Computed values

Calculations on ordered Mo0.5W0.5O3 (P-1) with GGA-PBEsol (remark: doubtful) yield a directional harmonic mean hole mass ⟨1/mh*⟩⁻¹ of 2.841 m_0.
Calculations on ordered GeS0.5Se0.5 (P2_1/m) with DFT-LDA yield a directional harmonic mean hole mass ⟨1/mh*⟩⁻¹ of 0.409 m_0, a shear modulus (VRH average) of 28.10 GPa, an isotropic Young's modulus in the Voigt–Reuss–Hill (VRH) scheme of 69.20 GPa and a Poisson's ratio νH in the Hill approximation of 0.231.
Calculations on Cd3InGaSnO8 (Cm) with DFT-LDA (remark: doubtful) yield a directional harmonic mean hole mass ⟨1/mh*⟩⁻¹ of 1.433 m_0.
With GGA-PBEsol, we obtain for Au6SbAsS6 (R3) a directional harmonic mean hole mass ⟨1/mh*⟩⁻¹ of 0.594 m_0 and a mixing energy relative to Au3AsS3 and Au3SbS3 in the R3c structure of 2.686 meV atom⁻¹.
Calculations on a two-dimensional crystal of ordered InSe0.5S0.5 (R3m) (3L) with PBE+D3(BJ) (remark: doubtful) yield a directional harmonic mean hole mass ⟨1/mh*⟩⁻¹ of 2.027 m_0.
Calculations on ordered CdSe0.2Te0.8 (R3m) with DFT-LDA (remark: doubtful: the gap is so narrow that the bands may be inverted) yield a directional harmonic mean hole mass ⟨1/mh*⟩⁻¹ of 0.096 m_0.
With DFT-LDA, we obtain for a sheet of ZnSn3O4 (I4mm) (3 layers) a directional harmonic mean hole mass ⟨1/mh*⟩⁻¹ of 0.969 m_0.
With vdW-DF-cx, we obtain for Ge2TeSe (Pmc21) a directional harmonic mean hole mass ⟨1/mh*⟩⁻¹ of 0.274 m_0.
Calculations on a two-dimensional crystal of 2H-SnS2 (P-3m1) (2L) with PBE+D3 yield a directional harmonic mean hole mass ⟨1/mh*⟩⁻¹ of 0.432 m_0.
Calculations on ZnSiN2 (R3m) with PW91 yield a directional harmonic mean hole mass ⟨1/mh*⟩⁻¹ of 0.565 m_0.
Calculations on a two-dimensional crystal of BN (P-6m2) (1 ML) with GLLB-SC yield a directional harmonic mean hole mass ⟨1/mh*⟩⁻¹ of 0.807 m_0.
Calculations on Mg3ZnSi4O12 (C2) with GGA-PBEsol (remark: doubtful) yield a directional harmonic mean hole mass ⟨1/mh*⟩⁻¹ of 4.447 m_0.